{"compound": "the gas-phase abstraction Pt(acac)2 + Cl → Pt(CH3C(O)CHC(CH2)O)(acac) + HCl", "system": "acac: acetylacetonate", "method": "ωB97X-D3(BJ)", "Hirshfeld charge of Pt in the first product [e]": 0.34, "Cl-H distance (new bond, second product) [Å]": 1.28, "Mayer bond order of the new Cl-H bond in the second product": 0.99, "Hirshfeld (stockholder) charge on the second product's Cl atom [e]": -0.13}